Calculated properties

TiGeO4 (I-4m2), 1 + 1 superlattice
functional: DFT-r2SCAN
mean atomic volume: 11.0 A^3/atom

Ge3C (P-4m2)
functional: PET-OMAD-S (machine-learned potential)
mean atomic volume: 16.8 A^3/atom

CsNaLiTaS4 (I-4)
functional: DFT-r2SCAN
mean atomic volume: 27.9 A^3/atom

cubic VCu3 (Pm-3m), lattice fixed to that of VIr3
functional: rSCAN
total magnetic moment per atom: 0.88 μ_B/atom

CaZrBi2 (R-3m), -2.4% uniaxial strain along [1-100]
functional: DFT-HSE06
calculated energy gap: 0.00 eV

orthorhombic Mg2AlSi (Amm2)
functional: r²SCAN+D3(BJ)
near-Fermi-level density of states (DOS, window half-width ≈ 0.2 eV): 0.215 states/eV per atom
⟨v_F⟩: 8.625 10⁵ m/s
ħω_p (directional average): 4.879 eV
direction-averaged ρλ: 20.14 10⁻¹⁶ Ω m²

tetragonal NiAg4Cu2 (I4/mmm)
functional: SevenNet-0 (machine-learned potential)
formation energy from the elements: 0.21 eV per atom

hexagonal V2CSb (P63/mmc)
functional: mBEEF
near-Fermi-level density of states (DOS, window half-width ≈ 0.2 eV): 0.971 states/eV per atom

trigonal CdSn2Se2Te (P3m1), -1.5% (0001) biaxial strain
functional: DFT-PBEsol
lowest zone-center optical phonon frequency (negative if imaginary): 59.87 1/cm

trigonal KLiCdO2 (P3m1)
functional: vdW-DF-cx
mean atomic volume: 14.7 A^3/atom

A15 niobium-tin, +1.6% strain applied along the [001] axis
functional: r²SCAN-L
calculated energy gap: 0.00 eV
measured: unstrained Nb3Sn (A15, Pm-3n): band gap 0 eV (a metal, no gap)

rhombohedral MoB3 (molybdenum triboride) (R-3m), +1.6% (0001) biaxial strain
functional: DFT-HSE06
calculated energy gap: 0.00 eV

monoclinic ordered Mo1.5W1.5Pt (C2)
functional: MACE-MPA-0 (machine-learned potential)
transverse elastic wave velocity in the polycrystal: 1.894 km s⁻¹
Debye temperature from elastic constants: 254.4 K

orthorhombic In3BAs3Sb (Pmm2)
functional: PET-MAD-S 1.6 (machine-learned potential)
mean atomic volume: 25.3 A^3/atom

tetragonal K2CdSnS4 (I-42m), under 3 GPa
functional: DFT-r2SCAN
mean atomic volume: 23.5 A^3/atom

monoclinic ordered YSi0.75Ge0.25 (Cm)
functional: r²SCAN+rVV10
remark: doubtful: it includes the strain energy of another functional's geometry
formation energy from the elements: -0.96 eV per atom

BaCa2Mg6Sb6 (P-31m)
functional: MS0
remark: doubtful: it includes the strain energy of another functional's geometry
E_mix (ref. CaMg2Sb2 and BaMg2Sb2, both P-3m1): 13.42 meV atom⁻¹

trigonal RbHgInF6 (P312)
functional: HSE06+BSE
binding energy of the lowest Q = 0 exciton: 2.079 eV
spectral position of the lowest-energy bright exciton: 2.929 eV
refractive index at 589 nm including excitonic effects: 1.575

tetragonal Cs2MnF5 (P4/mmm)
functional: HISS
total magnetic moment per atom: 0.00 μ_B/atom

triclinic ordered TaAs1.25P0.75 (P1)
functional: HISS
E_mix (ref. TaP2 and TaAs2, both C2/m): 14.18 meV atom⁻¹

tetragonal BeSnP2 (I-42d)
functional: DFT-PBEsol
modulus of rigidity (Hill average): 51.32 GPa
E_VRH: 126.3 GPa
elastic constant C11: 127.0 GPa
elastic constant C12: 54.85 GPa
elastic constant C13: 52.95 GPa

monoclinic ordered Sc0.5Ga0.25Al0.25N (P2/m), uniaxial [100] strain of +2%, laterally clamped
functional: DFT-r2SCAN
average distance from each atom to its closest neighbor: 2.146 Å
shortest Sc–neighbor distance in the first coordination shell: 2.209 Å
longest Sc bond length in the first coordination shell: 2.264 Å

hexagonal BaCaOSe (P63mc)
functional: LC-ωPBE
elastic constant C33: 66.26 GPa
elastic constant C44: 25.84 GPa
Poisson's ratio ν_H in the Hill approximation: 0.317
longitudinal wave speed c_L in a polycrystal: 4.256 km s⁻¹
transverse elastic wave velocity in the polycrystal: 2.203 km s⁻¹
Debye temperature from elastic constants: 243.4 K

Zn5Si (P-62m)
functional: DFT-PBEsol
near-Fermi-level density of states (DOS, window half-width ≈ 0.2 eV): 0.277 states/eV per atom
ħω_p (directional average): 8.686 eV
Drude plasma frequency for light polarized in the basal plane: 8.059 eV
c-axis Drude plasma frequency: 9.821 eV
direction-averaged ρλ: 7.913 10⁻¹⁶ Ω m²
ρλ figure of merit for basal-plane transport: 8.958 10⁻¹⁶ Ω m²